Simulation summary

crystal, case, method, remark, ΔE_B(O 1s) with respect to the pristine-film O average [eV]
amorphous InGaZnO4 generated with a cooling rate of 3 K/ps, "O atom (neighbours Ga at 1.93 Å (which has 4 O), Ga at 1.98 Å (5 O), Zn at 2.06 Å (4 O), In at 2.33 Å (6 O); 2.44 Å from the defect) at an O vacancy (charge 0; the missing O was bonded to 1 In, 1 Ga and 2 Zn; nearest metals Zn at 1.4 Å, Zn at 1.7 Å, In at 2.3 Å, Ga at 2.7 Å and Ga at 3.1 Å)", HSE06 ΔSCF on r²SCAN geometries, not checked against measurements; a learned potential made the glass; includes a lasting rearrangement of the glass, 0.54